Computed values

When triclinic C₃H₆Cl₉N₇OP₆ in P-1, No. 2 is calculated with r2SCAN+rVV10, the ΔE_f is -0.59 eV/atom.
We ran r²SCAN on Ag2CdF6 in P-1 and found that its ΔE_f is -1.67 eV/atom.